DFT results

Calculations on Si-site Pd (PdSi) in beta-Si3N4 (charge -2, spin 1, about Cs symmetry, nucleus: N with 3 Si at 1.73 to 1.77 Å, 3.11 Å from the atom with the most spin) with DD-PBE0 on HSE06 geometries yield a ¹⁴N Fermi contact hyperfine constant of 3.37 MHz, a ¹⁴N anisotropic hyperfine constant b (A∥ = a + 2b) of 0.59 MHz, a ¹⁴N nuclear quadrupole coupling constant of -2.33 MHz and a site spin magnetisation (Voronoi-cell integration) of 0.023 electrons.

With PBEsol on HSE06 geometries, we obtain for the complex formed by Al-site Ga and N-site C (GaAl–CN) in AlN (charge +1, spin 1, about C1 symmetry, nucleus: N with 3 Al at 1.89 to 1.90 Å and 1 Ga at 1.94 Å, 3.11 Å from the atom with the most spin) a ¹⁴N Fermi contact hyperfine constant of 1.39 MHz, a ¹⁴N anisotropic hyperfine constant b (A∥ = a + 2b) of 2.24 MHz, a ¹⁴N nuclear quadrupole coupling constant of 1.44 MHz and a site spin magnetisation (Voronoi-cell integration) of 0.085 electrons.

Calculations on the complex formed by B-site Si and B-site Mg (SiB–MgB) in h-BN (No. 194) (at the measured lattice, charge +1, spin 1/2, about C1 symmetry, nucleus: N with 1 B at 1.39 Å, 1 Si at 1.63 Å and 1 Mg at 1.97 Å, 2.6 Å from the atom with the most spin) with PBEsol on HSE06 geometries yield a ¹⁴N Fermi contact hyperfine constant of 22.1 MHz, a ¹⁴N anisotropic hyperfine constant b (A∥ = a + 2b) of 6.90 MHz, a ¹⁴N nuclear quadrupole coupling constant of -1.16 MHz and a site spin magnetisation (Voronoi-cell integration) of 0.141 electrons.

Calculations on the complex formed by a Be interstitial defect and Ga-site B (Be_i–B_Ga) in GaN (charge +1, spin 1/2, about Cs symmetry, nucleus: N with 1 B at 1.64 Å, 1 Be at 1.80 Å and 3 Ga at 2.04 to 2.11 Å, 1.64 Å from the atom with the most spin, mean of 2 alike) with PBEsol on HSE06 geometries (remark: this charge is never the stable one) yield a ¹⁴N Fermi contact hyperfine constant of 16.8 MHz, a ¹⁴N anisotropic hyperfine constant b (A∥ = a + 2b) of 2.41 MHz, a ¹⁴N nuclear quadrupole coupling constant of 1.30 MHz and a site spin magnetisation (Voronoi-cell integration) of 0.052 electrons.

Calculations on N on O's site next to N on O's site in anatase TiO2 (I41/amd) (charge -1, spin 1/2, about C1 symmetry, nucleus: N with 3 Ti at 1.96 to 2.05 Å, part of the defect and with the most spin) with PBEsol on HSE06 geometries (remark: this charge is never the stable one) yield a ¹⁴N Fermi contact hyperfine constant of 12.4 MHz, a ¹⁴N anisotropic hyperfine constant b (A∥ = a + 2b) of 26.7 MHz, a ¹⁴N nuclear quadrupole coupling constant of 4.98 MHz and a site spin magnetisation (Voronoi-cell integration) of 0.618 electrons.